L12 scandium trialuminide, substitutional S impurity at the Al site; DFT (PBEsol) (remark: not checked against measurements); relaxation volume: 1.2 Å3; minimum dE_f/dε over defect orientations for biaxial tensile strain in the (001) plane: -52 meV/%; maximum dE_f/dε over defect orientations for biaxial tensile strain in the (001) plane: 71 meV/%; rate of change of the formation energy with uniaxial-stress tensile strain along [100], lowest value over orientations: -72 meV/%; strain derivative of the defect formation energy for uniaxial stress along [100] (tensile strain positive), maximum over defect orientations: 29 meV/%
AuCu3-type ScPd3; DFT (PBEsol) (remark: not checked against measurements); squared free-carrier (Drude) plasma energy: 23.2 eV²
dissociative electron capture by gaseous MnH(CO) to give Mn(CO)⁻ and atomic hydrogen; PBE0-D3(BJ)//ωB97X-D3(BJ) (remark: not checked against measurements); thermochemical threshold at 0 K: 2.05 eV
SiH3N(C(CH3)(NCH3))(CH3)* → Me-amd* + SiH3* on Si-terminated RhSi(011) (MnP-type, b < a < c), Me-amd: N,N'-dimethylacetamidinate; RPBE//rev-vdW-DF2 (remark: not checked against measurements); reaction energy with each species adsorbed separately: -1.32 eV
amorphous HfO2/amorphous Al2O3 heterostructure, Al atom (bonded to 3 O at 1.83 to 1.87 Å and 1 Hf at 3.09 Å; 1.5 Å from the defect's centre; 1.1 Å into the amorphous Al2O3 from the interface) at an O vacancy (charge -2; 0.5 Å into the amorphous Al2O3 from the interface) in a stack; HSE06 ΔSCF (remark: atoms' shifts narrowly missed their lab check; one small model of the interface; the frozen core made Al's shifts 12% off in test molecules); Al 2p BE shift vs. the same atom without the defect: -1.43 eV
gaseous PH2(NH2), name: aminophosphine; ωB97M-V without VV10//ωB97X-D3(BJ); μ: 1.51 D
RuOF4 + SiH3 → RuOF3 + SiH3F (abstraction, gas phase); ωB97X-D3(BJ); change in entropy from reactants to products at 298 K and 1 bar: 34.4 J/(mol K); zero-point energy correction to the reaction enthalpy: 4.9 kJ/mol
layer of SiO2 on top of Si3N4, N atom (bonded to 3 Si at 1.73 to 1.80 Å; 6.7 Å into the amorphous Si3N4 from the interface) in a stack; HSE06 ΔSCF (remark: atoms' shifts narrowly missed their lab check; one small model of the interface); E_B − ⟨E_B⟩ for N 1s (average taken inside the amorphous Si3N4): 0.18 eV
glassy Hf2Si2O5N2, reaction Si-N + HF → Si-F + H-N of one molecule with one Si-N bond, at one 1.7 Å bond picked as typical, with the attacked Si bonded to 2 O and 2 N, and the leaving N to 3 Si at angles of 122° and 123° to the bond; PBE0-D3(BJ) on r2SCAN+rVV10 geometries (remark: barely checked against measurements; a learned potential made the glass; probably about 0.2 eV too low, to judge by coupled cluster on molecules; the search is unsure in glasses with a metal; the attacked bond doesn't fully break; a higher saddle may lie on the way); E_TS (vs. free gas + empty glass): 0.99 eV
5-layer stack of BN in Ab Bc Ab Ba Ab stacking, sites lettered from the bottom, anions in capitals; DFT-LDA (remark: not checked against measurements); lattice constant (fixed at the monolayer value): 2.489 Å; electrostatic potential offset between vacuum plateaus (top minus bottom): 0.3 mV; P_2D (out of plane, positive upward): 0.003 pC/m
one In adatom on unsupported graphene with one missing C atom, under 6% biaxial tension; RPBE on r2SCAN+rVV10 geometries (remark: the same calculation in r2SCAN+rVV10 missed its lab check); adsorption energy at the most stable site, relative to the isolated atom (positive = bound): 2.80 eV; energy of the transition state for crossing the sheet, with the free atom as zero: -2.12 eV
clean (100)-oriented TiN surface, reaction Ru(dmbd)(CO)3 → Ru(dmbd)(CO)2* + CO* (Ru(dmbd)(CO)3 = tricarbonyl(2,3-dimethylbutadiene)ruthenium) at a full inhibitor layer of butylphosphonic acid (bound by BuPO3H2 → PC4H10O3* + ½ H2; 5.6 per nm²), less one molecule per cell,, 1.78 nm² cell; rev-vdW-DF2//r2SCAN+rVV10 (remark: not checked against measurements; from a constrained structure, not a true saddle); apparent barrier (transition state vs. separated reactants): 4.43 eV; increase in TS energy caused by the inhibitor, relative to the uninhibited surface, each at its best site: 4.99 eV